* P hopping along Si²⁺-O-Ge(for Si²⁺) at a Si(001)/SiO2 interface, model B (across 7: Si-O-Si 137°): PET-MAD (a learned potential) final-state energy relative to the initial state of the hop -0.669 eV, E_m 0.119 eV
* oxygen diffusion step along a linkage running from Ge at the Si(0) position through Si(II) to CH2 at the O position at the interface between Si(001) and SiO2 (model A, entry no. 10, r(Si–Si) = 2.37 Å, θ(Si–O–Si) = 138°): PET-MAD (a learned potential) final-state energy relative to the initial state of the hop 1.02 eV, E_m 3.69 eV
* nitrogen jump from one O-site NH to another via Si⁴⁺, around site 19 (Si-O-Si bond angles 139° and 147°) in model A of the Si(110)/SiO2 interface strained by -1.2%: r²SCAN (VASP, on a learned potential's structure, mesh: 2) final-state energy relative to the initial state of the hop -0.248 eV, E_m 2.37 eV
* O hopping along Si⁰-Si²⁺-SiH2(for O) at a thick Si(001)/SiO2 interface, model F (entry 52: Si-Si 2.33 Å, Si-O-Si 155°) at -3.0% strain: PET-MAD (a learned potential) final-state energy relative to the initial state of the hop -0.454 eV, E_m 1.57 eV